Sc₄HfAl₂ [R3̄m, no. 166]
functional: r²SCAN
ħω_p: 1.96 eV
Fermi-surface rms average of vF: 1.85 ×10⁵ m/s
product of electrical resistivity ρ and carrier mean free path λ: 25.9 ×10⁻¹⁶ Ω m²
ħω_p,min: 1.60 eV
maximum plasma energy ħω_p: 2.12 eV
figure of merit ρλ along the optimal transport axis: 21.6 ×10⁻¹⁶ Ω m²

Ti2Te3Se [Pm]
functional: r²SCAN+rVV10
ħω_p: 1.94 eV
Fermi-surface rms average of vF: 3.32 ×10⁵ m/s
product of electrical resistivity ρ and carrier mean free path λ: 47.2 ×10⁻¹⁶ Ω m²
ħω_p,min: 0.80 eV
maximum plasma energy ħω_p: 2.34 eV
figure of merit ρλ along the optimal transport axis: 32.2 ×10⁻¹⁶ Ω m²

TaPt₂ [Cmcm, no. 63]
functional: r²SCAN
ħω_p: 4.34 eV
Fermi-surface rms average of vF: 5.74 ×10⁵ m/s
product of electrical resistivity ρ and carrier mean free path λ: 15.9 ×10⁻¹⁶ Ω m²
ħω_p,min: 3.89 eV
maximum plasma energy ħω_p: 4.66 eV
figure of merit ρλ along the optimal transport axis: 13.9 ×10⁻¹⁶ Ω m²

Y₈InSe₄ [I4/m, no. 87]
functional: r²SCAN+rVV10
ħω_p: 1.90 eV
Fermi-surface rms average of vF: 2.75 ×10⁵ m/s
product of electrical resistivity ρ and carrier mean free path λ: 40.3 ×10⁻¹⁶ Ω m²
ħω_p,min: 1.79 eV
maximum plasma energy ħω_p: 2.09 eV
figure of merit ρλ along the optimal transport axis: 38.5 ×10⁻¹⁶ Ω m²

Mn₅Co₄Ru [P4/mmm, no. 123]
functional: r²SCAN
ħω_p: 3.76 eV
Fermi-surface rms average of vF: 3.11 ×10⁵ m/s
product of electrical resistivity ρ and carrier mean free path λ: 12.6 ×10⁻¹⁶ Ω m²
ħω_p,min: 3.33 eV
maximum plasma energy ħω_p: 3.95 eV
figure of merit ρλ along the optimal transport axis: 11.2 ×10⁻¹⁶ Ω m²

YbSe₂ [P4/nmm, no. 129]
functional: r²SCAN
ħω_p: 4.34 eV
Fermi-surface rms average of vF: 3.03 ×10⁵ m/s
product of electrical resistivity ρ and carrier mean free path λ: 16.5 ×10⁻¹⁶ Ω m²
ħω_p,min: 0.85 eV
maximum plasma energy ħω_p: 5.28 eV
figure of merit ρλ along the optimal transport axis: 11.7 ×10⁻¹⁶ Ω m²

LaIrC [P42/mmc]
functional: r²SCAN
ħω_p: 5.02 eV
Fermi-surface rms average of vF: 7.20 ×10⁵ m/s
product of electrical resistivity ρ and carrier mean free path λ: 14.4 ×10⁻¹⁶ Ω m²
ħω_p,min: 2.97 eV
maximum plasma energy ħω_p: 5.78 eV
figure of merit ρλ along the optimal transport axis: 11.1 ×10⁻¹⁶ Ω m²

Pd2Zn6Al [C2/m]
functional: r²SCAN
ħω_p: 6.43 eV
Fermi-surface rms average of vF: 8.87 ×10⁵ m/s
product of electrical resistivity ρ and carrier mean free path λ: 11.7 ×10⁻¹⁶ Ω m²
ħω_p,min: 6.03 eV
maximum plasma energy ħω_p: 6.77 eV
figure of merit ρλ along the optimal transport axis: 10.9 ×10⁻¹⁶ Ω m²

Y₂BiTeO₈ [Cmmm, no. 65]
functional: r²SCAN
ħω_p: 2.34 eV
Fermi-surface rms average of vF: 4.65 ×10⁵ m/s
product of electrical resistivity ρ and carrier mean free path λ: 43.3 ×10⁻¹⁶ Ω m²
ħω_p,min: 0.31 eV
maximum plasma energy ħω_p: 3.70 eV
figure of merit ρλ along the optimal transport axis: 17.3 ×10⁻¹⁶ Ω m²

TaIrTe4 [Pmn21]
functional: r²SCAN+rVV10
ħω_p: 0.93 eV
Fermi-surface rms average of vF: 2.48 ×10⁵ m/s
product of electrical resistivity ρ and carrier mean free path λ: 157 ×10⁻¹⁶ Ω m²
ħω_p,min: 0.38 eV
maximum plasma energy ħω_p: 1.43 eV
figure of merit ρλ along the optimal transport axis: 71.2 ×10⁻¹⁶ Ω m²

BaPt₄B [Pnma, no. 62]
functional: r²SCAN
ħω_p: 2.64 eV
Fermi-surface rms average of vF: 4.31 ×10⁵ m/s
product of electrical resistivity ρ and carrier mean free path λ: 33.1 ×10⁻¹⁶ Ω m²
ħω_p,min: 1.82 eV
maximum plasma energy ħω_p: 3.46 eV
figure of merit ρλ along the optimal transport axis: 20.6 ×10⁻¹⁶ Ω m²

RhPd₃Ge₄ [Pm, no. 6]
functional: r²SCAN
ħω_p: 4.22 eV
Fermi-surface rms average of vF: 6.62 ×10⁵ m/s
product of electrical resistivity ρ and carrier mean free path λ: 19.1 ×10⁻¹⁶ Ω m²
ħω_p,min: 3.09 eV
maximum plasma energy ħω_p: 4.84 eV
figure of merit ρλ along the optimal transport axis: 15.6 ×10⁻¹⁶ Ω m²